compound & system & functional & remark & harmonic wavenumber [cm-1] \\
\hline
α-cristobalite SiO$_{2}$(101) with a single-silanol density of 4.9 nm⁻² & band of the antisymmetric Hf-Cl stretch of Cl bonded to Hf (mixed with the torsion of OH bonded to Si; one mode per cell) at the reacting site before the step O-HfCl3* + N2H4 → O-HfCl2(NHNH2)* + HCl (earlier: HfCl4 binds at O-H and loses Cl as HCl), 1.6 nm² supercell & r2SCAN+rVV10 & such values missed their lab check in r2SCAN+rVV10; less sure, as it couples to atoms that were held & 349 \\
clean Si(001)-2×1 & band of the Si-H stretch of SiH bonded to Ge and two Si (one mode per cell) at the reacting site after the step SiH2Cl2(g) → SiHCl2* + H* (at the two atoms of one dimer (bare Si and bare Ge)), 2.4 nm² cell & DFT (PBEsol) & the product may have lower forms & 2096 \\